First-principles data

Formula; Symmetry; Functional; Mean Bader basin volume (Tl) [Å³]; Mean Bader basin volume (Cu) [Å³]; Mean Bader basin volume (Np) [Å³]; Mean Bader basin volume (S) [Å³]
Cu2 Np1 S4 Tl2; C2/m, no. 12; r2SCAN; 29.7; 12.6; 18.8; 25.2